Formula  Functional  Remark  Energy change of the surface reaction, each species adsorbed on its own [eV]
the reaction IrO3* → IrO2* + O* on Ir(100)  optB88-vdW//rev-vdW-DF2  this method puts whole depositions too far uphill  -1.05
H-transfer step from adsorbed CH$_3$CHCH$_2$ to the Rh(100) surface, CH$_3$CHCH$_2$* → CH$_3$CHCH* + H*  optB88-vdW//rev-vdW-DF2  not checked against measurements  -0.05